Calculated properties

According to AM05, the (11-20) surface of Hf2CBi [P63/mmc] (3.4 Å film) has a workfunction of 4.2 eV.

According to hybrid DFT (HSE06), Ti2RhSi2(100) surface [C2/m] (film thickness 8.6 Å) has a workfunction of 4.1 eV.

According to HISS, Co2Pt2Cu(010) surface [Imm2] (film thickness 5.4 Å) has a workfunction of 4.9 eV.

At the DFT (r2SCAN) level, Zr2O(001) surface [P4_2/mnm] (film thickness 8.1 Å) shows a workfunction of 3.3 eV.